{"formula": "ordered LaHf0.5Zr0.5Pt(001) surface", "sg": "Ibam", "case": "slab thickness = 4.7 Å", "xc": "optB88-vdW", "density of states within about 0.2 eV of the Fermi level [states/eV per atom]": 1.197}
{"formula": "SrCaPdGa(010) surface", "sg": "Amm2", "case": "slab thickness = 10.9 Å", "xc": "DFT-HSE06", "density of states within about 0.2 eV of the Fermi level [states/eV per atom]": 0.523}
{"formula": "RhCuSe4", "sg": "P2/m", "xc": "TM", "density of states within about 0.2 eV of the Fermi level [states/eV per atom]": 0.180}
{"formula": "CoFe(110) surface", "sg": "Pm-3m", "case": "slab thickness = 5.9 Å", "xc": "TM", "density of states within about 0.2 eV of the Fermi level [states/eV per atom]": 0.654, "spin polarisation near the Fermi level [%]": -60.49, "largest spin moment on one atom [μB]": 2.874}